First-principles data

* Cd6Mg5HgS6Te6 (P31m): PBEsol+D3(BJ) (remark: doubtful: it includes the strain energy of another functional's geometry) mixing energy relative to CdHgSTe and CdMgSTe in the P3m1 structure 18.23 meV/atom
* HgMgCd2S2Te2 (No. 8): HSE06 (remark: doubtful: it includes the strain energy of another functional's geometry) mixing energy relative to CdHgSTe and CdMgSTe in the P3m1 structure -12.06 meV/atom